{"compound": "LiPt5Cu3", "space_group": "P-3m1", "method": "PBEsol", "volumetric mass density [g/cc]": 15.95, "energy relative to competing phases [meV atom⁻¹]": 32, "total DOS at the Fermi energy [per eV per atom]": 0.57}
{"compound": "monoclinic Ac16 As1 Ga8 N23", "space_group": "P2", "method": "r²SCAN+rVV10", "volumetric mass density [g/cc]": 9.11, "energy relative to competing phases [meV atom⁻¹]": 55, "cohesive energy per atom [eV/atom]": 5.33}
{"compound": "trigonal Ti14V8SiCH3Se42", "space_group": "P3", "method": "r²SCAN+rVV10", "volumetric mass density [g/cc]": 5.01, "energy relative to competing phases [meV atom⁻¹]": 66, "cohesive energy per atom [eV/atom]": 4.55, "total DOS at the Fermi energy [per eV per atom]": 0.34}
{"compound": "tetragonal Be13 C5 N2", "space_group": "I-4m2", "method": "r2SCAN", "volumetric mass density [g/cc]": 2.51, "energy relative to competing phases [meV atom⁻¹]": 52, "cohesive energy per atom [eV/atom]": 5.31}
{"compound": "orthorhombic Al2 Mg1 P4 Si1", "space_group": "Pmn2_1", "method": "r2SCAN", "volumetric mass density [g/cc]": 2.30, "energy relative to competing phases [meV atom⁻¹]": 7, "cohesive energy per atom [eV/atom]": 4.02}
{"compound": "monoclinic Cu1 K1 Nd1 O6 W1", "space_group": "P2_1", "method": "HSE06", "volumetric mass density [g/cc]": 6.54, "energy relative to competing phases [meV atom⁻¹]": 45}
{"compound": "rhombohedral Ca1 In2 Te4", "space_group": "R-3m", "method": "r²SCAN+rVV10", "volumetric mass density [g/cc]": 5.09, "cohesive energy per atom [eV/atom]": 3.31}
{"compound": "(NO2)8Cu(PF6)7F6", "space_group": "Cmmm", "method": "HSE06+D3", "volumetric mass density [g/cc]": 2.59, "energy relative to competing phases [meV atom⁻¹]": 38}
{"compound": "tetragonal Nb4 S1 Sb4 Se3 Si8 Zr4", "space_group": "P4mm", "method": "PBEsol", "volumetric mass density [g/cc]": 6.69, "energy relative to competing phases [meV atom⁻¹]": 15, "total DOS at the Fermi energy [per eV per atom]": 0.18}
{"compound": "orthorhombic Au2 Pt1 Zr1", "space_group": "Pmmn", "method": "r2SCAN", "volumetric mass density [g/cc]": 16.06, "energy relative to competing phases [meV atom⁻¹]": 15, "cohesive energy per atom [eV/atom]": 5.29, "total DOS at the Fermi energy [per eV per atom]": 0.45}
{"compound": "monoclinic F12 Mg1 V2", "space_group": "P2_1", "method": "r²SCAN+U+rVV10", "volumetric mass density [g/cc]": 3.26, "energy relative to competing phases [meV atom⁻¹]": -23}
{"compound": "tetragonal Li4 O5 U1", "space_group": "I4/m", "method": "r2SCAN", "volumetric mass density [g/cc]": 5.78, "energy relative to competing phases [meV atom⁻¹]": -21, "cohesive energy per atom [eV/atom]": 5.31}
{"compound": "monoclinic Ge2 S1 Te1", "space_group": "P2_1/c", "method": "r²SCAN+rVV10", "volumetric mass density [g/cc]": 5.03, "energy relative to competing phases [meV atom⁻¹]": 63, "cohesive energy per atom [eV/atom]": 3.55}
{"compound": "monoclinic Ga6 Mn1", "space_group": "P2_1/m", "method": "r2SCAN", "volumetric mass density [g/cc]": 6.41, "energy relative to competing phases [meV atom⁻¹]": 104, "cohesive energy per atom [eV/atom]": 2.89, "total DOS at the Fermi energy [per eV per atom]": 0.38}
{"compound": "orthorhombic F4 Mg1 Ra1", "space_group": "Cmcm", "method": "r²SCAN+rVV10", "volumetric mass density [g/cc]": 6.20, "energy relative to competing phases [meV atom⁻¹]": 9, "cohesive energy per atom [eV/atom]": 5.19}
{"compound": "orthorhombic As1 Cu1 Mn1 O4", "space_group": "Cmcm", "method": "r²SCAN+U", "volumetric mass density [g/cc]": 5.22}
{"compound": "tetragonal Ba1 K1 O6 Ta1 Zr1", "space_group": "P4/nmm", "method": "r2SCAN", "volumetric mass density [g/cc]": 6.53, "energy relative to competing phases [meV atom⁻¹]": -22, "cohesive energy per atom [eV/atom]": 6.64}
{"compound": "tetragonal Co2 Ni8 Os1 Pt9", "space_group": "I4/m", "method": "r2SCAN", "volumetric mass density [g/cc]": 16.02, "energy relative to competing phases [meV atom⁻¹]": 51, "cohesive energy per atom [eV/atom]": 5.37, "total DOS at the Fermi energy [per eV per atom]": 0.93}
{"compound": "trigonal F12 Hg1 Li2 Sn2", "space_group": "P312", "method": "r²SCAN+rVV10", "volumetric mass density [g/cc]": 5.39, "energy relative to competing phases [meV atom⁻¹]": 3, "cohesive energy per atom [eV/atom]": 3.97}
{"compound": "Nb2Mo4C5", "space_group": "C2/m", "method": "r2SCAN", "volumetric mass density [g/cc]": 8.15, "energy relative to competing phases [meV atom⁻¹]": 103, "cohesive energy per atom [eV/atom]": 6.91, "total DOS at the Fermi energy [per eV per atom]": 0.46}
{"compound": "monoclinic Ag1 Ge1 O6 Te1", "space_group": "C2", "method": "r2SCAN", "volumetric mass density [g/cc]": 6.24, "energy relative to competing phases [meV atom⁻¹]": 13, "cohesive energy per atom [eV/atom]": 3.97}
{"compound": "trigonal As1 Cs1 P2 Th2", "space_group": "P-3m1", "method": "r²SCAN+rVV10", "volumetric mass density [g/cc]": 6.49, "energy relative to competing phases [meV atom⁻¹]": 39, "cohesive energy per atom [eV/atom]": 5.28}
{"compound": "hexagonal La1 Rh1 Sn1", "space_group": "P-62m", "method": "r2SCAN", "volumetric mass density [g/cc]": 8.66, "energy relative to competing phases [meV atom⁻¹]": -56, "cohesive energy per atom [eV/atom]": 5.15, "total DOS at the Fermi energy [per eV per atom]": 0.83}
{"compound": "cubic Ga7 Pd3", "space_group": "Im-3m", "method": "r2SCAN", "volumetric mass density [g/cc]": 7.92, "energy relative to competing phases [meV atom⁻¹]": -14, "cohesive energy per atom [eV/atom]": 3.64, "total DOS at the Fermi energy [per eV per atom]": 0.20}